First-principles data

compound; space group; functional; smallest copper–copper separation d_min [angstrom]; smallest zinc–zinc separation d_min [angstrom]; NN Sc–Zn separation [angstrom]
ScCu2Zn4; I4/mmm; r²SCAN; 2.45; 2.48; 2.75